First-principles data

| Formula | System | Theory | Remark | Result |
|---|---|---|---|---|
| a-SiO2 with a low mass density | one triplet O2 molecule, static geometry at the minimum-energy site of one simulation cell, centre 3.13 Å from the closest atom of the guest-free glass, closest contact O···O = 3.13 Å | r2SCAN+rVV10 | the glass is a bond-switching model; the search can miss sites where the gas takes an electron or reacts | total Bader charge of the molecule -0.01 e; fraction of the gas-phase spin moment remaining localized on the molecule 1; intramolecular bond length 1.224 Å; largest single-atom displacement of the glass network 0.03 Å; strain energy stored in the glass 0.00 eV |
| organosilicate glass (SiCOH) with two methyl groups to three Si (modelled as Si27C18O45H54) | one HF molecule, at one cell's lowest site, centred 2.12 Å from the nearest atom of the undisturbed glass, closest contact H to O 1.59 Å, at rest | r2SCAN+rVV10 | the glass is a bond-switching model | total Bader charge of the molecule -0.05 e; intramolecular bond length 0.962 Å; largest single-atom displacement of the glass network 0.86 Å; strain energy stored in the glass 0.08 eV |